{"compound": "Ba₃OS₂", "space_group": "#164", "method": "r2SCAN", "remark": "without LO-TO splitting", "highest-frequency Γ mode without LO–TO splitting [cm⁻¹]": 299}
{"compound": "CoF₆Na", "space_group": "#148", "method": "r2SCAN", "remark": "without LO-TO splitting", "highest-frequency Γ mode without LO–TO splitting [cm⁻¹]": 881}
{"compound": "α-Zn2V2O7", "space_group": "C2/c", "system": "+3% biaxial strain in the (001) plane, other dimensions held", "method": "PBEsol", "remark": "without LO-TO splitting", "highest-frequency Γ mode without LO–TO splitting [cm⁻¹]": 939}
{"compound": "NPY₁₀", "space_group": "#10", "system": "+3% biaxial (001) strain at constant perpendicular cell length", "method": "PBEsol", "remark": "without LO-TO splitting", "highest-frequency Γ mode without LO–TO splitting [cm⁻¹]": 369}